First-principles data

Formula	Space group	System	Method	Remark	low-frequency dielectric constant
ordered ZnSe₀.₂Te₀.₈	No. 44	-	GGA-PBEsol	doubtful	11.5
InGa₆P₇	No. 44	-	r2SCAN meta-GGA	-	11.7
GaVO₄ (gallium vanadate)	No. 13	-	GGA-PBEsol	-	36.9
NaAlSbH	No. 186	-	GGA-PBEsol	-	13.4
ZnGaAsO	No. 29	-	r2SCAN meta-GGA	doubtful	14.4
CsClF₂	No. 166	-	r2SCAN meta-GGA	-	6.2
BeCdHgS₃	No. 8	-	GGA-PBEsol	doubtful	12.4
BeCdO₂	No. 122	pressurized to 6 GPa	GGA-PBEsol	-	11.2
CsYIn2I4Br2	P1	-	r2SCAN meta-GGA	-	11.8
CdZn3SeTe3	Amm2	+1% biaxial strain in the (010) plane, other dimensions held	r2SCAN meta-GGA	doubtful	10.8
NaBeBi	No. 194	-	GGA-PBEsol	doubtful	17.5
Li₂CdI₄	No. 111	-1.2% equibiaxial strain in (001)	DFT-LDA	-	6.0